Sr7LaBi6Br2 [Cm] was studied in r²SCAN+rVV10, where its density ρ equals 6.07 g/cc, its E<sub>compound</sub> − E<sub>competing</sub> phases equals 90 meV per atom, its energy of cohesion equals 3.55 eV/atom and its density of states at the Fermi energy equals 0.36 per eV per atom.
Within phonons alone in r²SCAN, at 300 K, Ti5Si3C [P63/mcm] is found to have an electronic mean free path ℓ at T = 300 K from r²SCAN, with any spin–orbit coupling correction included of 2.9 nm and a phonon contribution to the electrical resistivity at 300 K at the r2SCAN level, with any spin-orbit coupling (SOC) correction included of 60.80 μΩ·cm.
Pt2Rh3O6 [P-3m1] was studied in r²SCAN+D4 (remark: the magnetic order is undecided), where its maximum magnetic moment on an individual atom equals 0.20 Bohr magnetons, its volume magnetization μ<sub>0M</sub> equals 0.00 T, its abs(P(E<sub>F</sub>)) equals 0.00 % and its magnetic energy difference ΔE = E<sub>other</sub> − E<sub>FM</sub> (lowest-energy other order) equals -3 meV per magnetic atom.
orthorhombic NaCaI<sub>3</sub> [Fddd, no. 70] was studied in r2SCAN, where its heat of formation equals -1.71 eV/atom.
rhombohedral NaCa<sub>3</sub>Bi<sub>3</sub> [R3c, no. 161] was studied in PBEsol, where its average volume per atom equals 30.9 Å³ per atom.
The (310) surface of ScNb4C4H [I4/m] was studied in r2SCAN, where its surface energy equals 1.78 J m-2.
Ho2Te3 [Fddd] was studied in r²SCAN+rVV10 (remark: 4f moments left out), where its magnetic moment per atom equals 0.00 μ_B/atom.
Within r²SCAN+rVV10, tetragonal BaAu<sub>2</sub>Ga<sub>2</sub> [I4/mmm, no. 139] is found to have a majority-minus-minority spin polarisation of the current of 0.00 %, an rms electron velocity at the Fermi level of 6.74 10⁵ m/s, a minimum plasma frequency over all directions of 3.88 eV, a ρλ product of 12.1 10⁻¹⁶ Ω m², a best-axis resistivity scaling figure of merit ρ<sub>0</sub> × λ of 9.7 10⁻¹⁶ Ω m² and a ρ × λ (worst-case axis) of 24.6 10⁻¹⁶ Ω m².
monoclinic Rb<sub>3</sub>TlZn<sub>6</sub>O<sub>8</sub> [P2<sub>1</sub>, no. 4] was studied in r2SCAN, where its density ρ equals 5.81 g/cc and its E<sub>compound</sub> − E<sub>competing</sub> phases equals 28 meV per atom.
monoclinic K<sub>7</sub>Ba<sub>5</sub>Cu<sub>7</sub>O<sub>12</sub> [Cm, no. 8] (temperature: 300) was studied in Boltzmann equation in PET-MAD, on a structure that the potential relaxed and DFT didn't, where its off-diagonal fraction κ<sub>OD</sub>/κ<sub>L</sub> at 300 K (phonon Boltzmann transport, MLFF) equals 18.95 %, its proportion of heat-carrying phonon scattering due to 4-phonon interactions at 300 K (Peierls-Boltzmann equation, machine-learning force field) equals 6.7 %, its phonon MFP at 50% of cumulative κ<sub>L</sub> at 300 K from the Boltzmann transport equation with an MLIP equals 40.0 nm, its lattice thermal conductivity κ<sub>a</sub> at 300 K (Boltzmann transport, ML potential) equals 1.65 W/m-K, its lattice thermal conductivity κ<sub>b</sub> at 300 K from BTE calculations with an ML potential equals 1.67 W/m-K and its phonon thermal conductivity along the c axis at 300 K from the BTE with an ML potential equals 1.39 W/m-K.
Within r2SCAN, cubic LiNbRhGa [F-43m, no. 216] is found to have a heat of formation of -0.57 eV/atom.
rhombohedral Bi<sub>6</sub>IrO<sub>12</sub> [R-3, no. 148] was studied in r2SCAN, where its average volume per atom equals 15.2 Å³ per atom.
Within phonons alone in r²SCAN, at 300 K, tetragonal ScZrN<sub>2</sub> [P4/mmm, no. 123] is found to have a mean free path of conduction electrons at 300 K with the r2SCAN meta-GGA of 10.7 nm.
hexagonal BeB<sub>2</sub> [P6<sub>3</sub>mc, no. 186] was studied in r2SCAN, where its density ρ equals 2.22 g/cc, its E<sub>compound</sub> − E<sub>competing</sub> phases equals 59 meV per atom, its energy of cohesion equals 5.44 eV/atom and its density of states at the Fermi energy equals 0.08 per eV per atom. Experimentally, BeB2 (phase not stated) has a density of 2.42 g/cm³ (theoretical density).
rhombohedral Cu<sub>3</sub>AuO<sub>2</sub> [R-3m, no. 166] was studied in r²SCAN+U, where its calculated band gap equals 1.00 eV.
Within r2SCAN, Sr2Ru2O7 [Cmc21] is found to have a minimum optical phonon frequency at q = 0 of 39 cm-1.
orthorhombic Cs<sub>2</sub>CoO<sub>3</sub> [Cmcm, no. 63] was studied in r²SCAN+U, where its heat of formation equals -1.38 eV/atom.
hexagonal Zr<sub>6</sub>CuCd<sub>2</sub> [P-62m, no. 189] was studied in PBEsol, where its bulk modulus B equals 105 GPa.
Within r2SCAN, orthorhombic Ni<sub>2</sub>Ge [Pnma, no. 62] is found to have a heat of formation of -0.26 eV/atom. As measured, it has a formation enthalpy of -26.3 kcal/mol, or -0.38 eV/atom (298 K).
monoclinic CuAlF<sub>5</sub> [C2/c, no. 15] was studied in r²SCAN+U, where its bulk modulus B equals 61 GPa.
Within r²SCAN+rVV10, Al5Se8 [F-43m] is found to have a heat of formation of -0.89 eV/atom.
Within r2SCAN, rhombohedral NaNiAl<sub>4</sub>As<sub>2</sub> [R-3m, no. 166] (spin-orbit: if heavy) is found to have a ρ(300 K) for 8 nm × 8 nm wire (r2SCAN, SOC-corrected where applicable) of 31.0 μΩ·cm.
rhombohedral Sb<sub>3</sub>Te<sub>4</sub> [R-3m, no. 166] was studied in vdW-DF-cx, where its density ρ equals 6.63 g/cc, its E<sub>compound</sub> − E<sub>competing</sub> phases equals 46 meV per atom and its density of states at the Fermi energy equals 0.50 per eV per atom.
Within r²SCAN, from the optical spectrum, ZnTi4N5 [I4/m] is found to have a Drude plasma frequency of 4.87 eV.